r²SCAN predicts that PtV₂ (Fmmm) has a ħω_p (intraband, unscreened) of 4.23 eV, a minimum unscreened plasma energy over polarizations of 3.83 eV, a lowest plasmon energy ħω_pl of 12.89 eV, a total solar absorptance of an opaque surface of 38 %, a luminous transmittance of a 10 nm thick film of 12 % and a hyperbolic bandwidth of 0.00 eV.
r²SCAN predicts that C₂K₂O₆Rb (R3̄m) has a ħω_p (intraband, unscreened) of 0.80 eV, a minimum unscreened plasma energy over polarizations of 0.11 eV, a lowest plasmon energy ħω_pl of 0.55 eV, an interband absorption onset energy of 1.53 eV, a spectral width of the transmission window above the plasmon of 0.98 eV and a total solar absorptance of an opaque surface of 93 %.
r²SCAN gives IrS₂Se₃Y₆ (C2/m) a ħω_p (intraband, unscreened) of 2.81 eV, a minimum unscreened plasma energy over polarizations of 2.20 eV, a lowest plasmon energy ħω_pl of 16.60 eV, a −ε1/ε2 at 633 nm of 0.05, a total solar absorptance of an opaque surface of 53 % and a luminous transmittance of a 10 nm thick film of 61 %.
r²SCAN+rVV10 gives Bi₄CaPd₃Sr₂ (P4̄m2) a ħω_p (intraband, unscreened) of 2.78 eV, a minimum unscreened plasma energy over polarizations of 1.66 eV, a lowest plasmon energy ħω_pl of 11.84 eV, a total solar absorptance of an opaque surface of 51 %, a luminous transmittance of a 10 nm thick film of 42 % and a hyperbolic bandwidth of 0.00 eV.
r²SCAN gives TiNbNi6 (P-6m2) a ħω_p (intraband, unscreened) of 2.90 eV, a minimum unscreened plasma energy over polarizations of 2.50 eV, a lowest plasmon energy ħω_pl of 11.69 eV, a total solar absorptance of an opaque surface of 38 %, a luminous transmittance of a 10 nm thick film of 8 % and a hyperbolic bandwidth of 0.06 eV.
r²SCAN predicts that CoCuLa₄ (P2₁/m) has a ħω_p (intraband, unscreened) of 2.68 eV, a minimum unscreened plasma energy over polarizations of 2.35 eV, a lowest plasmon energy ħω_pl of 10.67 eV, a −ε1/ε2 at 633 nm of 0.35, a total solar absorptance of an opaque surface of 35 % and a luminous transmittance of a 10 nm thick film of 23 %.
r²SCAN predicts that PtY₂Zn₅ (Cmcm) has a ħω_p (intraband, unscreened) of 3.83 eV, a minimum unscreened plasma energy over polarizations of 2.73 eV, a lowest plasmon energy ħω_pl of 13.11 eV, a −ε1/ε2 at 633 nm of 1.1, a total solar absorptance of an opaque surface of 30 % and a luminous transmittance of a 10 nm thick film of 34 %.
r²SCAN predicts that Ni₉Si₂W (P4/mmm) has a ħω_p (intraband, unscreened) of 2.74 eV, a minimum unscreened plasma energy over polarizations of 1.61 eV, a lowest plasmon energy ħω_pl of 19.33 eV, a −ε1/ε2 at 633 nm of 0.20, a total solar absorptance of an opaque surface of 37 % and a luminous transmittance of a 10 nm thick film of 16 %.
r²SCAN predicts that La2CuAl6Si4 (R-3m) has a ħω_p (intraband, unscreened) of 3.63 eV, a minimum unscreened plasma energy over polarizations of 1.76 eV, a lowest plasmon energy ħω_pl of 14.63 eV, a total solar absorptance of an opaque surface of 50 %, a luminous transmittance of a 10 nm thick film of 23 % and a hyperbolic bandwidth of 0.00 eV.
r²SCAN gives Pt₂RhZn (P4/mmm) a ħω_p (intraband, unscreened) of 5.66 eV, a minimum unscreened plasma energy over polarizations of 3.64 eV, a −ε1/ε2 at 633 nm of 0.35, a total solar absorptance of an opaque surface of 30 %, a luminous transmittance of a 10 nm thick film of 17 % and a hyperbolic bandwidth of 0.00 eV.
r²SCAN predicts that BiSc₃ (I4/mmm) has a ħω_p (intraband, unscreened) of 2.84 eV, a minimum unscreened plasma energy over polarizations of 2.17 eV, a lowest plasmon energy ħω_pl of 14.01 eV, a total solar absorptance of an opaque surface of 49 %, a luminous transmittance of a 10 nm thick film of 29 % and a hyperbolic bandwidth of 0.00 eV.
r²SCAN gives Ti3NbIn2N2 (P3m1) a ħω_p (intraband, unscreened) of 3.32 eV, a minimum unscreened plasma energy over polarizations of 2.19 eV, a lowest plasmon energy ħω_pl of 14.58 eV, a total solar absorptance of an opaque surface of 46 %, a luminous transmittance of a 10 nm thick film of 21 % and a hyperbolic bandwidth of 0.00 eV.
r²SCAN+rVV10 predicts that Bi₃In₄Pb (I4/mcm) has a ħω_p (intraband, unscreened) of 4.18 eV, a minimum unscreened plasma energy over polarizations of 2.59 eV, a lowest plasmon energy ħω_pl of 12.72 eV, a −ε1/ε2 at 633 nm of 1.1, a total solar absorptance of an opaque surface of 20 % and a luminous transmittance of a 10 nm thick film of 12 %.
r²SCAN predicts that CuSi₂Sr (Pnma) has a ħω_p (intraband, unscreened) of 3.13 eV, a minimum unscreened plasma energy over polarizations of 2.10 eV, a lowest plasmon energy ħω_pl of 14.36 eV, a total solar absorptance of an opaque surface of 53 %, a luminous transmittance of a 10 nm thick film of 31 % and a hyperbolic bandwidth of 0.00 eV.
r²SCAN+U predicts that IrMnO₄ (Cmmm) has a ħω_p (intraband, unscreened) of 1.95 eV, a minimum unscreened plasma energy over polarizations of 1.15 eV, a lowest plasmon energy ħω_pl of 7.86 eV, a total solar absorptance of an opaque surface of 65 %, a luminous transmittance of a 10 nm thick film of 39 % and a hyperbolic bandwidth of 0.00 eV.
r²SCAN gives MnRuTa₂ (Fm3̄m) a ħω_p (intraband, unscreened) of 4.48 eV, a lowest plasmon energy ħω_pl of 13.46 eV, a total solar absorptance of an opaque surface of 43 %, a luminous transmittance of a 10 nm thick film of 13 % and an absorptive part ε2 of the interband dielectric function averaged from 800 to 2500 nm of 26.
r²SCAN predicts that DyGe₆Mn₆ (P6/mmm) has a ħω_p (intraband, unscreened) of 2.06 eV, a minimum unscreened plasma energy over polarizations of 1.35 eV, a lowest plasmon energy ħω_pl of 19.04 eV, a total solar absorptance of an opaque surface of 47 %, a luminous transmittance of a 10 nm thick film of 24 % and a hyperbolic bandwidth of 0.00 eV.
r²SCAN predicts that Au₂Ba₂Ga (C2/m) has a ħω_p (intraband, unscreened) of 2.38 eV, a minimum unscreened plasma energy over polarizations of 1.74 eV, a lowest plasmon energy ħω_pl of 3.18 eV, a spectral width of the transmission window above the plasmon of 0.00 eV, a −ε1/ε2 at 633 nm of 0.71 and a total solar absorptance of an opaque surface of 41 %.
r²SCAN predicts that CuLaZn (P6̄2m) has a ħω_p (intraband, unscreened) of 3.77 eV, a minimum unscreened plasma energy over polarizations of 3.19 eV, a lowest plasmon energy ħω_pl of 11.92 eV, a −ε1/ε2 at 633 nm of 0.35, a total solar absorptance of an opaque surface of 35 % and a luminous transmittance of a 10 nm thick film of 25 %.
r²SCAN predicts that CaIr3B2 (P6/mmm) has a ħω_p (intraband, unscreened) of 4.20 eV, a lowest plasmon energy ħω_pl of 18.81 eV, a total solar absorptance of an opaque surface of 52 %, a luminous transmittance of a 10 nm thick film of 27 %, a hyperbolic bandwidth of 0.00 eV and an absorptive part ε2 of the interband dielectric function averaged from 800 to 2500 nm of 19.
r²SCAN predicts that AgAu2Al2 (P-1) has a ħω_p (intraband, unscreened) of 5.65 eV, a minimum unscreened plasma energy over polarizations of 5.03 eV, a lowest plasmon energy ħω_pl of 11.77 eV, a −ε1/ε2 at 633 nm of 0.28, a total solar absorptance of an opaque surface of 32 % and a luminous transmittance of a 10 nm thick film of 18 %.
r²SCAN+rVV10 predicts that AsLa₄Sb₂Se (P2/m) has a ħω_p (intraband, unscreened) of 3.13 eV, a lowest plasmon energy ħω_pl of 0.91 eV, a spectral width of the transmission window above the plasmon of 0.24 eV, a total solar absorptance of an opaque surface of 65 %, a luminous transmittance of a 10 nm thick film of 46 % and a hyperbolic bandwidth of 0.00 eV.
r²SCAN gives Ge₂Hf₃Zr (Fmm2) a ħω_p (intraband, unscreened) of 3.71 eV, a minimum unscreened plasma energy over polarizations of 2.81 eV, a lowest plasmon energy ħω_pl of 18.29 eV, a total solar absorptance of an opaque surface of 48 %, a luminous transmittance of a 10 nm thick film of 28 % and a hyperbolic bandwidth of 0.00 eV.
r²SCAN gives Mn₅Ta₄Zr (P4/mmm) a ħω_p (intraband, unscreened) of 4.25 eV, a minimum unscreened plasma energy over polarizations of 3.54 eV, a lowest plasmon energy ħω_pl of 21.05 eV, a total solar absorptance of an opaque surface of 44 %, a luminous transmittance of a 10 nm thick film of 11 % and a hyperbolic bandwidth of 0.00 eV.